Simulation summary

LDA run on MnPS3 (C2/m), +5.4% [010]/[100] shear strain finished: net spin moment = 0.0 μ_B/atom
PBE+U run on Li3V2FeO6 (P-1) finished: cell length a = 2.984 Å, unit-cell edge length b = 5.989 Å, lattice parameter c = 6.666 Å
Stillinger-Weber (force field) run on CdHg4S5 (I-4m2) finished: Hill shear modulus = 27.25 GPa, Young's modulus E in the Hill approximation = 71.99 GPa, c11 = 106.4 GPa, c12 = 40.92 GPa, c13 = 53.17 GPa, c33 = 95.53 GPa
GGA-PBEsol run on TiSi2NbC4 (P3m1), -2.4% isotropic strain within the (0001) plane finished: atomic volume = 11 Å³ per atom
rev-vdW-DF2 run on WMoSe4 (P-6m2), -0.8% isotropic strain within the (0001) plane finished: cell length a = 3.276 Å, lattice parameter c = 13.11 Å, mass per unit volume = 8.119 g/cc, mean nearest-neighbor separation = 2.538 Å, minimum first-shell distance around Se = 2.534 Å, distance from selenium to the furthest atom in its first coordination sphere = 2.541 Å
WC run on cubic LaCoO3 (Pm-3m), at 5 GPa (remark: doubtful) finished: net spin moment = 0.3 μ_B/atom; vs expt.: LaCoO3 (phase not stated): saturation moment per atom 0.14 μB (film, 10 K, epitaxially strained on LSAT(111))
PBE+D3(BJ) run on In3AlAs4 (R3m) finished: atomic volume = 27 Å³ per atom
GGA-PBEsol run on Pb2HfTiO6 (Fm-3m) (remark: without LO-TO splitting) finished: highest Γ-point phonon frequency = 831 cm-1
r²SCAN run on Cu2Ti3TeP6O24 (R3), -1.5% isotropic strain within the (0001) plane finished: εzz (z normal to the (0001) plane) = 1.552 %
GGA-PBEsol run on Ni2AuSn (Cmcm), +1.2% isotropic strain within the (001) plane finished: atomic volume = 14 Å³ per atom
GGA-PBE run on Fe3Co2Pd (P4/mmm) finished: density of electronic states g(E) within roughly 0.2 eV on either side of the Fermi level = 0.666 states/eV per atom, spin polarization near EF = -56.42 %, largest local magnetic moment (spin contribution) = 2.840 μ_B
MACE-MPA-0+D3(BJ) (machine-learned potential) run on Sr2BiTaO6 (P21/c) finished: bulk modulus B = 118 GPa
MACE-MPA-0 (machine-learned potential) run on GaAlO3 (R3c), +2.4% uniaxial strain along [0001] finished: atomic volume = 9 Å³ per atom
GGA-PBEsol run on MgFeO3 (R-3), -1% [0001] uniaxial strain finished: atomic volume = 9 Å³ per atom
r²SCAN run on cubic diamond (C) finished: calculated smallest direct gap = 5.895 eV; vs expt.: smallest direct gap 7.4 eV (diamond, single crystal, 300 K, type IIa, optical)
HSE06@PBE run on SnGeO4 (P-421m) finished: calculated band gap = 2.4 eV